HSE06 run on GeSi11 (space group P3m1) finished: computed band-gap energy = 1.09 eV
SCAN run on CuRh (space group P-6m2, hexagonal), -2% biaxial strain in the (0001) plane finished: mean in-plane stress σ∥ (positive = tensile) = -10.04 GPa
LDA run on delafossite CoPdO2, -1% biaxial strain in the (0001) plane finished: (0001) out-of-plane strain = 0.574 %
PBE run on Fe4TaHf (space group P-3m1, trigonal) finished: enthalpy of formation = -0.26 eV atom⁻¹